Computed values

Compound  Case  Functional  Remark  Result
wurtzite Al0.75Sc0.25N with hafnium substituted on 6.25% of cation sites and a compensating cation-vacancy concentration of 2.08% of cation sites  single-domain (0001) epitaxial film, -3% biaxial strain, alloy modeled by one Al32Sc12Hf3N48 SQS  r2SCAN  not checked against measurements  stiffness coefficient C11 329 GPa; stiffness coefficient C12 175 GPa; stiffness coefficient C13 132 GPa; stiffness coefficient C33 272 GPa; stiffness coefficient C44 85 GPa
amorphous multicomponent oxide with In, Ga and Zn cations in a mole ratio of 4:2:3  H atom (neighbours In at 1.89 Å (which has 5 O), In at 1.93 Å (4 O); nearest O at 2.46 and 2.58 Å) at an O vacancy holding two H (charge 0; as two H on metals; the missing O was bonded to 3 In; nearest metals In at 1.9 Å, In at 2.2 Å, In at 2.3 Å, Zn at 2.9 Å and Zn at 3.2 Å)  LAK on r2SCAN geometries  such values missed their lab check, which had only other elements; a learned potential made the glass  NQCC C_Q for ²H 0.071 MHz; quadrupolar asymmetry parameter η_Q 0.05
2H-phase MoS2 (P63/mmc) with 12.5% substitution of Re for Mo (dopant density 2.3×10²¹ cm⁻³)  layered bulk crystal, periodic neutral dopants, pristine r2SCAN+rVV10 cell, no SOC  LAK on r2SCAN+rVV10 geometries  not checked against measurements; the sampled k-points may miss some valleys  E_F − E_C (undoped host with the same number of electrons in jellium) 0.183 eV
gaseous ReI3⁺  quartet, cation of: rhenium triiodide  ωB97X-D3(BJ)  -  distance from the rhenium centre to a ligand iodine atom 2.465 angstrom; angle between two Re–I bonds 120 degrees
amorphous SiOCN with 11% H (modelled as Si40O40N18C10H14)  reaction Si-C + H2 → Si-H + H-C of one molecule with one Si-C bond, at one 1.84 Å bond picked as typical, with the attacked Si bonded to 1 O, 2 N and 1 C, and the leaving C to 2 H and 2 Si at angles of 106°, 113° and 114° to the bond  r2SCAN+rVV10  the glass is a bond-switching model  ZPE correction to the energy of the reactant complex (relative to the isolated molecule and pristine glass) 0.04 eV; ZPE-corrected minus uncorrected reaction energy (both measured from the free gas and the empty glass) 0.33 eV
an isolated pair of neutral Ca and Zn atoms  lowest electronic state found, the interaction energy over the bare nuclei's repulsion  scalar-relativistic r2SCAN  not checked against measurements  φ(r = 0.2 Å) 0.257; φ(r = 0.25 Å) 0.196; φ(r = 0.3 Å) 0.152; φ(r = 0.35 Å) 0.120; φ(r = 0.4 Å) 0.0974; φ(r = 0.45 Å) 0.0803
Ti at the Σ3 (110) twist grain boundary in bcc Mo  substituting for Mo, 1.19 solute atoms per nm²  r2SCAN + Landauer transport  this method missed its lab check on pure metals' clean boundaries; the solute hardly binds there; the solute's site lies off the boundary plane; may not be converged  increase in resistance-area product over the clean boundary 0.054 fΩ m²; specific resistance (resistance × area) 0.814 fΩ m²; electron reflection coefficient R (mean) 48.5 %; Landauer conductance per unit cross-sectional area 0.5958 ×10¹⁵ S/m²
the gas-phase dissociative electron attachment e⁻ + GaH2(NEt2) → GaH2 + NEt2⁻  -  CCSD(T)//ωB97X-D3(BJ)  not checked against measurements  thermochemical threshold at 0 K 2.80 eV